First-principles data

DFT-LDA gives La-doped wurtzite Al0.67Sc0.33N with La on 16.7% of cation sites ((0001) film at +2% biaxial strain, one quasi-random Al24Sc16La8N48 cell, lowest unconstrained path found for polarization reversal in 48 formula units) (remark: not checked against measurements) a switching barrier of 25.5 meV per formula unit.

DFT-LDA gives polar orthorhombic (Pca21) ZrO2 with Gd on 3.12% of the cation sites and Ta on 3.12% of the cation sites (stress-free, one quasi-random Zr30GdTaO64 cell, uniform polarization reversal with oxygen crossing the cation planes, through Pbcm) (remark: not checked against measurements) a switching barrier of 130.1 meV per formula unit, an energy of the reversed state relative to the start, with the dopants left in place of 0.0 meV per formula unit and a spontaneous polarization (half the charge switched along c) of 66.2 μC/cm².

r²SCAN+rVV10 predicts that Sc-doped wurtzite GaN with Sc on 66.7% of cation sites (stress-free, one quasi-random Sc32Ga16N48 cell, uniform polarization reversal through the layered hexagonal structure) (remark: not checked against measurements) has a switching barrier of 9.3 meV per formula unit and an energy of the reversed state relative to the start, with the dopants left in place of 0.7 meV per formula unit.

HSE06 on r²SCAN+rVV10 geometries predicts that wurtzite AlN with B on 16.7% of the cation sites ((0001) film at +1% biaxial strain, one quasi-random Al40B8N48 cell, uniform polarization reversal through the layered hexagonal structure) (remark: not checked against measurements) has a switching barrier of 324.5 meV per formula unit.

r²SCAN predicts that the polar Pca2₁ phase of ZrO2 with 6.25 cat.% Sn (stress-free, one quasi-random Zr30Sn2O64 cell, uniform polarization reversal with oxygen crossing the cation planes, through Pbcm) (remark: not checked against measurements) has a switching barrier of 143.6 meV per formula unit, an energy of the reversed state relative to the start, with the dopants left in place of 0.2 meV per formula unit and a spontaneous polarization (half the charge switched along c) of 70.8 μC/cm².

DFT-LDA gives Sc-doped wurtzite AlN with Sc on 8.33% of cation sites ((0001) film at +2% biaxial strain, one quasi-random Al44Sc4N48 cell, uniform polarization reversal through the layered hexagonal structure) (remark: not checked against measurements) a switching barrier of 197.6 meV per formula unit and an energy of the reversed state relative to the start, with the dopants left in place of 0.0 meV per formula unit.

DFT-LDA gives the polar Pca2₁ phase of Hf0.5Zr0.5O2 with 12.5 cat.% Te (stress-free, one quasi-random Hf14Zr14Te4O64 cell, lowest unconstrained path found for polarization reversal in 32 formula units) (remark: not checked against measurements) a switching barrier of 58.2 meV per formula unit.

DFT-LDA predicts that polar orthorhombic (Pca21) ZrO2 with Gd on 6.25% of the cation sites and compensating vacancies on 1.56% of the O sites (stress-free, one quasi-random Zr30Gd2O63 cell, uniform polarization reversal with the polar and spacer layers swapping roles) (remark: not checked against measurements) has a switching barrier of 16.8 meV per formula unit, an energy of the reversed state relative to the start, with the dopants left in place of 8.5 meV per formula unit and a spontaneous polarization (half the charge switched along c) of 49.6 μC/cm².

HSE06 on r²SCAN+rVV10 geometries gives GaN (wurtzite), Ti content 12.5% of cation sites, compensating cation vacancies 4.17% of cation sites (stress-free, one quasi-random Ga40Ti6N48 cell, uniform polarization reversal through the layered hexagonal structure) (remark: not checked against measurements) a switching barrier of 343.5 meV per formula unit.

HSE06 on r²SCAN+rVV10 geometries gives polar orthorhombic (Pca21) HfO2 with Sr on 3.12% of the cation sites and compensating vacancies on 1.56% of the O sites ((001) film at -3% biaxial strain, one quasi-random Hf31SrO63 cell, uniform polarization reversal with the polar and spacer layers swapping roles) (remark: not checked against measurements) a switching barrier of 82.4 meV per formula unit.

HSE06 on r²SCAN+rVV10 geometries predicts that wurtzite Al0.67Sc0.33N with Lu on 4.17% of the cation sites (stress-free, one quasi-random Al30Sc16Lu2N48 cell, lowest unconstrained path found for polarization reversal in 48 formula units) (remark: not checked against measurements) has a switching barrier of 59.4 meV per formula unit.

GGA-PBEsol gives polar orthorhombic (Pca21) Hf0.5Zr0.5O2 with Ca on 3.12% of the cation sites and compensating vacancies on 1.56% of the O sites ((111) film at +1% biaxial strain, one quasi-random Zr16Hf15CaO63 cell, lowest unconstrained path found for polarization reversal in 32 formula units) (remark: not checked against measurements) a switching barrier of 34.6 meV per formula unit.

r²SCAN predicts that polar orthorhombic (Pca21) ZrO2 with Cd on 6.25% of the cation sites and compensating vacancies on 3.12% of the O sites (stress-free, one quasi-random Zr30Cd2O62 cell, uniform polarization reversal with oxygen crossing the cation planes, through Pbcm) (remark: not checked against measurements) has a switching barrier of 136.4 meV per formula unit, an energy of the reversed state relative to the start, with the dopants left in place of 0.2 meV per formula unit and a spontaneous polarization (half the charge switched along c) of 63.5 μC/cm².

HSE06 on r²SCAN+rVV10 geometries gives the polar Pca2₁ phase of HfO2 with 6.25 cat.% Ti ((111) film at +1% biaxial strain, one quasi-random Hf30Ti2O64 cell, uniform polarization reversal with the polar and spacer layers swapping roles) (remark: not checked against measurements; may be too low, as this method's own top may lie elsewhere) a switching barrier of 24.5 meV per formula unit.

DFT-LDA predicts that polar orthorhombic (Pca21) HfO2 with 25% Zr on the cation sites, the dopants filling adjacent cation planes in turn, normal to the b axis (stress-free, Hf24Zr8O64 cell, uniform polarization reversal with the polar and spacer layers swapping roles) (remark: not checked against measurements; another path to the same state is lower) has a switching barrier of 139.5 meV per formula unit.

DFT-LDA gives Ga-doped wurtzite Al0.75Sc0.25N with Ga on 16.7% of cation sites ((0001) film at +3% biaxial strain, one quasi-random Al28Sc12Ga8N48 cell, uniform polarization reversal through the layered hexagonal structure) (remark: not checked against measurements) a switching barrier of 116.9 meV per formula unit and an energy of the reversed state relative to the start, with the dopants left in place of 3.9 meV per formula unit.

DFT-LDA gives Sc-doped wurtzite GaN with Sc on 25% of cation sites ((0001) film at 0% biaxial strain, one quasi-random Ga36Sc12N48 cell, lowest unconstrained path found for polarization reversal in 48 formula units) (remark: not checked against measurements) a switching barrier of 96.2 meV per formula unit.

HSE06 on r²SCAN+rVV10 geometries gives wurtzite GaN with La on 8.33% of the cation sites ((0001) film at +2% biaxial strain, one quasi-random Ga44La4N48 cell, lowest unconstrained path found for polarization reversal in 48 formula units) (remark: not checked against measurements) a switching barrier of 75.9 meV per formula unit.

DFT-LDA gives the polar Pca2₁ phase of Hf0.5Zr0.5O2 with 6.25 cat.% Ce ((111) film at -3% biaxial strain, one quasi-random Hf15Zr15Ce2O64 cell, lowest unconstrained path found for polarization reversal in 32 formula units) (remark: not checked against measurements; the path passes a structure below both polar states) a switching barrier of 5.7 meV per formula unit.

HSE06 on r²SCAN+rVV10 geometries predicts that AlN (wurtzite), Be content 16.7% and Hf content 16.7% of cation sites (stress-free, one quasi-random Al32Be8Hf8N48 cell, uniform polarization reversal through the layered hexagonal structure) (remark: not checked against measurements) has a switching barrier of 160.5 meV per formula unit.

r²SCAN gives Lu-doped wurtzite GaN with Lu on 16.7% of cation sites ((0001) film at -1% biaxial strain, one quasi-random Ga40Lu8N48 cell, lowest unconstrained path found for polarization reversal in 48 formula units) (remark: not checked against measurements) a switching barrier of 98.0 meV per formula unit.

GGA-PBEsol gives Pca2_1 HfO2:(Gd,Sc) with 3.12% Gd and 3.12% Sc on the cation sublattice and 1.56% charge-compensating V_O on the O sublattice (stress-free, one quasi-random Hf30GdScO63 cell, uniform polarization reversal with oxygen crossing the cation planes, through Pbcm) (remark: not checked against measurements) a switching barrier of 164.3 meV per formula unit, an energy of the reversed state relative to the start, with the dopants left in place of 3.3 meV per formula unit and a spontaneous polarization (half the charge switched along c) of 67.0 μC/cm².

r²SCAN predicts that wurtzite ZnO with Mg on 50% of the cation sites ((0001) film at +3% biaxial strain, one quasi-random Zn24Mg24O48 cell, uniform polarization reversal through the layered hexagonal structure) (remark: not checked against measurements) has a switching barrier of 32.7 meV per formula unit and an energy of the reversed state relative to the start, with the dopants left in place of 0.0 meV per formula unit.

r²SCAN+rVV10 predicts that polar orthorhombic (Pca21) Hf0.5Zr0.5O2 with La on 6.25% of the cation sites and compensating vacancies on 1.56% of the O sites ((001) film at +1% biaxial strain, one quasi-random Hf15Zr15La2O63 cell, uniform polarization reversal through the tetragonal structure) (remark: not checked against measurements; the tetragonal structure is no minimum here, so the path may pass by others) has a switching barrier of 62.0 meV per formula unit, an energy of the reversed state relative to the start, with the dopants left in place of 40.2 meV per formula unit and a spontaneous polarization (half the charge switched along c) of 43.5 μC/cm².